First-principles data

rhombohedral RhIr3CaSr in R-3m, R-3m ordered phase, 75% dissimilar pairs by r2SCAN => density of states within about 0.4 eV of the Fermi level 0.898 states/eV per atom, energy relative to the R3m order -1.372 meV/atom
Ti8SiGeC4S2 in Imm2, at 16 GPa by WC => density of states within about 0.4 eV of the Fermi level 0.320 states/eV per atom
trigonal Pt3NbS3Se5 in P3m1 by vdW-DF3-opt2 => density of states within about 0.4 eV of the Fermi level 0.318 states/eV per atom
rhombohedral GaNi8Ca3 in R3m, external pressure of 5 GPa by PBEsol => density of states within about 0.4 eV of the Fermi level 0.759 states/eV per atom
monoclinic SnGe5 in P2_1/m, +0.5% (001) biaxial strain by r2SCAN => density of states within about 0.4 eV of the Fermi level 0.050 states/eV per atom, energy relative to the unstrained cell 0.448 meV/atom, mean in-plane stress, positive in tension 0.695 GPa
ZrVN2 in P3m1, -1% biaxial strain in the (0001) plane by r2SCAN => density of states within about 0.4 eV of the Fermi level 0.587 states/eV per atom, energy relative to the unstrained cell 3.308 meV/atom, mean in-plane stress, positive in tension -4.331 GPa
triclinic VMo2Te4 in P-1 by PBEsol => density of states within about 0.4 eV of the Fermi level 0.672 states/eV per atom, largest spin moment on one atom 1.677 μB
Co2Au5Si in Pbam by r2SCAN => density of states within about 0.4 eV of the Fermi level 0.484 states/eV per atom, spin polarisation near the Fermi level -40.49 %, largest spin moment on one atom 1.554 μB
V2MoTe6 in P-1 by BEEF-vdW => density of states within about 0.4 eV of the Fermi level 0.626 states/eV per atom, spin polarisation near the Fermi level 19.71 %, largest spin moment on one atom 1.103 μB
orthorhombic ordered MnPd2Si0.5Ge0.5 in Amm2, ↑↓↑↓ spin stacking of (010) planes by MS-B86bl => density of states within about 0.4 eV of the Fermi level 0.355 states/eV per atom, largest spin moment on one atom 4.033 μB
TaNbRu4 in P-3m1 by PBEsol => density of states within about 0.4 eV of the Fermi level 0.979 states/eV per atom
monoclinic Mo8W2Nb in C2/m, -1.6% (010) biaxial strain by r2SCAN+SOC => density of states within about 0.4 eV of the Fermi level 0.501 states/eV per atom
cubic Ga4V in Im-3m by r2SCAN => density of states within about 0.4 eV of the Fermi level 0.576 states/eV per atom, spin polarisation near the Fermi level -16.29 %, largest spin moment on one atom 0.672 μB
TaMoWReSe8 in Pmm2 by vdW-DF => density of states within about 0.4 eV of the Fermi level 0.509 states/eV per atom
orthorhombic Ag3ZnCd6Sr in Amm2, external pressure of 6 GPa by r2SCAN => density of states within about 0.4 eV of the Fermi level 0.367 states/eV per atom
Mg2GdAu in I4/mmm by HSEsol => density of states within about 0.4 eV of the Fermi level 0.268 states/eV per atom, shear modulus (Hill average) 32.82 GPa, Young's modulus (Hill average) 84.73 GPa, highest zone-centre vibration of the computed cell 270.8 cm⁻¹, largest spin moment on one atom 7.295 μB, Poisson's ratio (Hill average) 0.291
tetragonal ordered Sr2Ir2GaSi0.5Ge0.5 in I4mm by r2SCAN-L => density of states within about 0.4 eV of the Fermi level 0.481 states/eV per atom
trigonal B3Al3As2Sb4 in P3m1 by r2SCAN => density of states within about 0.4 eV of the Fermi level 0.153 states/eV per atom, shear modulus (Hill average) 38.30 GPa, Young's modulus (Hill average) 97.17 GPa, elastic constant C11 107.2 GPa, elastic constant C12 45.03 GPa, elastic constant C13 35.17 GPa
monoclinic ordered La4ScSbSe0.5S1.5 in C2/m by SG4 => density of states within about 0.4 eV of the Fermi level 1.163 states/eV per atom
orthorhombic ordered Ba0.5Ca0.5InBi2 in Imma by BEEF-vdW (remark: doubtful) => density of states within about 0.4 eV of the Fermi level 0.411 states/eV per atom
tetragonal Al5CoRu5Nb in I-4m2, external pressure of 9 GPa by r2SCAN+rVV10 => density of states within about 0.4 eV of the Fermi level 0.498 states/eV per atom
trigonal ordered TaSnS3.5Se0.5 in P3m1 by LDA => density of states within about 0.4 eV of the Fermi level 0.318 states/eV per atom
monoclinic MnBPb in P2_1/m, 90° spiral magnetic order by AM05 => density of states within about 0.4 eV of the Fermi level 0.816 states/eV per atom, largest spin moment on one atom 2.234 μB, energy relative to the parallel start 71.93 meV per Mn atom
orthorhombic Cu4PdAg3Hf4 in Amm2 by SOGGA => density of states within about 0.4 eV of the Fermi level 0.447 states/eV per atom